At the SG4 level, CoSi [No. 62] shows a near-Fermi-level density of states (DOS, window half-width ≈ 0.2 eV) of 0.608 states/eV per atom.
At the LAK level, NiAs-type NbS [P63/mmc] (-1.5% biaxial strain in the (10-10) plane) shows a near-Fermi-level density of states (DOS, window half-width ≈ 0.2 eV) of 0.650 states/eV per atom, an average band velocity magnitude at E_F of 5.397 10⁵ m/s, a strain energy per atom of 6.645 meV/atom and an average in-plane stress (σ_xx + σ_yy)/2 (tensile > 0) of -4.474 GPa.
At the HSE06 level, GeNbPt [No. 11] shows a near-Fermi-level density of states (DOS, window half-width ≈ 0.2 eV) of 0.320 states/eV per atom.
According to HISS, MoNi4 [No. 87] (under biaxial strain of +1.5% in the (001) plane) has a near-Fermi-level density of states (DOS, window half-width ≈ 0.2 eV) of 0.518 states/eV per atom, a strain energy per atom of 3.678 meV/atom and an average in-plane stress (σ_xx + σ_yy)/2 (tensile > 0) of 3.549 GPa.
At the SG4 level, CGeSi6 [No. 156] (under biaxial strain of +1.5% in the (0001) plane) shows a near-Fermi-level density of states (DOS, window half-width ≈ 0.2 eV) of 0.111 states/eV per atom, a strain energy per atom of 5.014 meV/atom and an average in-plane stress (σ_xx + σ_yy)/2 (tensile > 0) of 2.974 GPa.
At the r2SCAN+rVV10 level, Cr4TaTi [No. 216] (biaxially strained by +2% in the (110) plane, cell otherwise fixed) shows a near-Fermi-level density of states (DOS, window half-width ≈ 0.2 eV) of 0.575 states/eV per atom, a strain energy per atom of 17.37 meV/atom and an average in-plane stress (σ_xx + σ_yy)/2 (tensile > 0) of 9.976 GPa.
According to TM, RuSi2 [No. 140] has a near-Fermi-level density of states (DOS, window half-width ≈ 0.2 eV) of 0.426 states/eV per atom.
At the SG4 level, CuLa2Sr [No. 99] (with the lattice vectors of SrLa2Ag) shows a near-Fermi-level density of states (DOS, window half-width ≈ 0.2 eV) of 1.192 states/eV per atom and an average band velocity magnitude at E_F of 2.474 10⁵ m/s.